First-principles data

Q: What does HSE06 on r2SCAN geometries give for an O atom (neighbours Ga at 1.90 Å (which has 4 O), In at 2.13 Å (5 O), In at 2.29 Å (6 O); 2.23 Å from the defect) at an O vacancy (charge +1; the missing O was bonded to 2 In and 1 Ga; nearest metals In at 2.0 Å, Ga at 2.0 Å, In at 2.0 Å, In at 3.5 Å and In at 3.9 Å) in amorphous indium gallium oxide with an atomic In:Ga ratio of 2:1 (remark: not checked against measurements; a learned potential made the glass; the structure isn't a minimum in HSE06; it may ionize in a larger cell; this form is never the stable one in HSE06)?
A: The ¹⁷O isotropic hyperfine coupling constant is -49.5 MHz, the ¹⁷O hyperfine tensor eigenvalue closest to zero is -39.7 MHz, the intermediate-magnitude principal component of the oxygen-17 hyperfine interaction is -39.9 MHz and the principal ¹⁷O hyperfine coupling constant of largest magnitude is -69.0 MHz.